tetragonal Ag4MgSc3 (P4/mmm, no. 123)
functional: r²SCAN
Sc 3d PDOS at E_F (states/eV/Sc atom): 1.03
Ag 4d PDOS at E_F (states/eV/Ag atom): 0.065

orthorhombic Al2Ag5Y (Immm, no. 71)
functional: r²SCAN
Y 4d PDOS at E_F (states/eV/Y atom): 0.93
Ag 4d PDOS at E_F (states/eV/Ag atom): 0.064
Al 3p PDOS at E_F (states/eV/Al atom): 0.52

Ti2Pd9Au (P4/mmm)
functional: r²SCAN
Ti 3d PDOS at E_F (states/eV/Ti atom): 0.36
Pd 4d PDOS at E_F (states/eV/Pd atom): 0.42
Au 5d PDOS at E_F (states/eV/Au atom): 0.20

rhombohedral Ga5Ag12Ca2 (R-3m, no. 166)
functional: r²SCAN
Ca 3d PDOS at E_F (states/eV/Ca atom): 0.35
Ag 4d PDOS at E_F (states/eV/Ag atom): 0.038
Ga 4s PDOS at E_F (states/eV/Ga atom): 0.063
Ga 4p PDOS at E_F (states/eV/Ga atom): 0.30

tetragonal Ga2NiCoY (I-4m2, no. 119)
functional: r²SCAN
Y 4d PDOS at E_F (states/eV/Y atom): 0.62
Co 3d PDOS at E_F (states/eV/Co atom): 0.74
Ni 3d PDOS at E_F (states/eV/Ni atom): 0.47
Ga 4s PDOS at E_F (states/eV/Ga atom): 0.037
Ga 4p PDOS at E_F (states/eV/Ga atom): 0.34

Y2Mg3Ag2 (C2/m)
functional: r²SCAN
Y 4d PDOS at E_F (states/eV/Y atom): 1.36
Ag 4d PDOS at E_F (states/eV/Ag atom): 0.050

tetragonal Ga3Co4Cr (P4/mmm, no. 123)
functional: r²SCAN
Cr 3d PDOS at E_F (states/eV/Cr atom): 1.22
Co 3d PDOS at E_F (states/eV/Co atom): 0.41
Ga 4s PDOS at E_F (states/eV/Ga atom): 0.011
Ga 4p PDOS at E_F (states/eV/Ga atom): 0.13

tetragonal Ga4InPt3Sr2 (P-4m2, no. 115)
functional: r²SCAN
Sr 4d PDOS at E_F (states/eV/Sr atom): 0.47
Pt 5d PDOS at E_F (states/eV/Pt atom): 0.30
In 5s PDOS at E_F (states/eV/In atom): 0.039
In 5p PDOS at E_F (states/eV/In atom): 0.26
Ga 4s PDOS at E_F (states/eV/Ga atom): 0.048
Ga 4p PDOS at E_F (states/eV/Ga atom): 0.53

orthorhombic In2Pt2RhY3Ge (Amm2, no. 38)
functional: r²SCAN
Ge 4p PDOS at E_F (states/eV/Ge atom): 0.46

rhombohedral PtRh2NiSc4 (R-3m, no. 166)
functional: r²SCAN
Sc 3d PDOS at E_F (states/eV/Sc atom): 0.33
Ni 3d PDOS at E_F (states/eV/Ni atom): 0.49
Rh 4d PDOS at E_F (states/eV/Rh atom): 0.42
Pt 5d PDOS at E_F (states/eV/Pt atom): 0.20

orthorhombic NiNb2Se5 (Cmcm, no. 63)
functional: r2SCAN+rVV10
Ni 3d PDOS at E_F (states/eV/Ni atom): 0.27
Nb 4d PDOS at E_F (states/eV/Nb atom): 0.39
Se 4p PDOS at E_F (states/eV/Se atom): 0.10

trigonal Ga3Ni2 (P-3m1, no. 164)
functional: r²SCAN
Ni 3d PDOS at E_F (states/eV/Ni atom): 0.32
Ga 4s PDOS at E_F (states/eV/Ga atom): 0.030
Ga 4p PDOS at E_F (states/eV/Ga atom): 0.16

cubic AuCo2S4 (Fd-3m, no. 227)
functional: r²SCAN
Co 3d PDOS at E_F (states/eV/Co atom): 0.52
Au 5d PDOS at E_F (states/eV/Au atom): 0.37
S 3p PDOS at E_F (states/eV/S atom): 0.42

tetragonal InSc2Ge2 (P4/mbm, no. 127)
functional: r²SCAN
Sc 3d PDOS at E_F (states/eV/Sc atom): 0.71
In 5s PDOS at E_F (states/eV/In atom): 0.28
In 5p PDOS at E_F (states/eV/In atom): 0.19
Ge 4s PDOS at E_F (states/eV/Ge atom): 0.087
Ge 4p PDOS at E_F (states/eV/Ge atom): 0.23

orthorhombic PtMg5 (Cmcm, no. 63)
functional: r²SCAN
Pt 5d PDOS at E_F (states/eV/Pt atom): 0.12

monoclinic InPt6Rh (C2/m, no. 12)
functional: r²SCAN
Rh 4d PDOS at E_F (states/eV/Rh atom): 1.53
Pt 5d PDOS at E_F (states/eV/Pt atom): 1.05
In 5s PDOS at E_F (states/eV/In atom): 0.035
In 5p PDOS at E_F (states/eV/In atom): 0.16

ZrCrB4 (Pbam)
functional: r²SCAN
Zr 4d PDOS at E_F (states/eV/Zr atom): 0.42
Cr 3d PDOS at E_F (states/eV/Cr atom): 0.99
B 2p PDOS at E_F (states/eV/B atom): 0.085

LuCo3B2 (P6/mmm)
functional: r²SCAN
Lu 5d PDOS at E_F (states/eV/Lu atom): 0.19
Lu 4f PDOS at E_F (states/eV/Lu atom): 0.007
Co 3d PDOS at E_F (states/eV/Co atom): 0.45
B 2p PDOS at E_F (states/eV/B atom): 0.19

monoclinic Ga3Pt7 (C2/m, no. 12)
functional: r²SCAN
Pt 5d PDOS at E_F (states/eV/Pt atom): 0.35
Ga 4s PDOS at E_F (states/eV/Ga atom): 0.051
Ga 4p PDOS at E_F (states/eV/Ga atom): 0.15

MgNiIrZn (F-43m)
functional: r²SCAN
Ni 3d PDOS at E_F (states/eV/Ni atom): 0.59
Ir 5d PDOS at E_F (states/eV/Ir atom): 0.53
Zn 3d PDOS at E_F (states/eV/Zn atom): 0.014

hexagonal VMn3S8 (P63mc, no. 186)
functional: r²SCAN
Mn 3d PDOS at E_F (states/eV/Mn atom): 0.11
V 3d PDOS at E_F (states/eV/V atom): 1.41
S 3p PDOS at E_F (states/eV/S atom): 0.26

rhombohedral RhSr2Si (R3m, no. 160)
functional: r2SCAN+rVV10
Sr 4d PDOS at E_F (states/eV/Sr atom): 0.59
Rh 4d PDOS at E_F (states/eV/Rh atom): 0.67
Si 3p PDOS at E_F (states/eV/Si atom): 0.85

trigonal Sn6Ti10Si (P-31m, no. 162)
functional: r²SCAN
Ti 3d PDOS at E_F (states/eV/Ti atom): 1.04
Sn 5s PDOS at E_F (states/eV/Sn atom): 0.003
Sn 5p PDOS at E_F (states/eV/Sn atom): 0.071
Si 3p PDOS at E_F (states/eV/Si atom): 0.095

tetragonal ZnVHf2 (P4/mmm, no. 123)
functional: r²SCAN
Hf 5d PDOS at E_F (states/eV/Hf atom): 0.42
V 3d PDOS at E_F (states/eV/V atom): 0.35
Zn 3d PDOS at E_F (states/eV/Zn atom): 0.008

trigonal Nb6InS8 (P-3, no. 147)
functional: r²SCAN
In 5s PDOS at E_F (states/eV/In atom): 0.040
In 5p PDOS at E_F (states/eV/In atom): 0.52
Nb 4d PDOS at E_F (states/eV/Nb atom): 0.30
S 3p PDOS at E_F (states/eV/S atom): 0.051

monoclinic Zn2Rh3Hf2 (C2/m, no. 12)
functional: r²SCAN
Hf 5d PDOS at E_F (states/eV/Hf atom): 0.47
Rh 4d PDOS at E_F (states/eV/Rh atom): 0.24
Zn 3d PDOS at E_F (states/eV/Zn atom): 0.009

orthorhombic Al3Ga2Zn3 (Immm, no. 71)
functional: r²SCAN
Zn 3d PDOS at E_F (states/eV/Zn atom): 0.013
Ga 4s PDOS at E_F (states/eV/Ga atom): 0.12
Ga 4p PDOS at E_F (states/eV/Ga atom): 0.25
Al 3p PDOS at E_F (states/eV/Al atom): 0.25

tetragonal SnFeSr2O6 (P4/mmm, no. 123)
functional: r2SCAN+U
Sr 4d PDOS at E_F (states/eV/Sr atom): 0.001
Fe 3d PDOS at E_F (states/eV/Fe atom): 0.13
Sn 5s PDOS at E_F (states/eV/Sn atom): 0.005
Sn 5p PDOS at E_F (states/eV/Sn atom): 0.007
O 2p PDOS at E_F (states/eV/O atom): 0.082

monoclinic GaHf2Si (P21/m, no. 11)
functional: r²SCAN
Hf 5d PDOS at E_F (states/eV/Hf atom): 0.63
Ga 4s PDOS at E_F (states/eV/Ga atom): 0.006
Ga 4p PDOS at E_F (states/eV/Ga atom): 0.095
Si 3p PDOS at E_F (states/eV/Si atom): 0.066

orthorhombic Ni4SiB (Pnma, no. 62)
functional: r²SCAN
Ni 3d PDOS at E_F (states/eV/Ni atom): 0.52
Si 3p PDOS at E_F (states/eV/Si atom): 0.26
B 2p PDOS at E_F (states/eV/B atom): 0.24

Y3RhPt2InGe2 (Amm2)
functional: r²SCAN
Ge 4p PDOS at E_F (states/eV/Ge atom): 0.36

Nb3Fe2 (P4/mmm)
functional: r²SCAN
Nb 4d PDOS at E_F (states/eV/Nb atom): 0.81
Fe 3d PDOS at E_F (states/eV/Fe atom): 0.54